CsKRb2Te2 (P-3m1) by LDA -> electron band mass 0.21 m₀
wurtzite MgSe (P63mc), +1.5% biaxial strain in the (11-20) plane, other dimensions held by r2SCAN -> average nearest-neighbor distance 2.597 Å, minimum first-shell distance around Mg 2.597 Å, longest Mg–neighbour distance in the first coordination sphere 2.609 Å
Na2YBiTe4 (P2/m) by HSE06 -> volume 32.3 Å3/atom
CaHOBr (P63mc) by r2SCAN -> ΔHf -2.23 eV atom⁻¹